DFT results

Crystal	Symmetry	Functional	Mass per unit volume [g/cm3]	Formation energy with respect to competing phases [meV atom⁻¹]	E_coh [eV per atom]	observed
orthorhombic CsRbPtP2	Cmcm	r²SCAN+rVV10	5.41	-17	3.64	-
defect chalcopyrite HgIn2Te4	-	r²SCAN+rVV10	6.35	-16	2.67	density = 6.595 g/cm³ (tetragonal, chalcopyrite type, calculated from lattice parameters)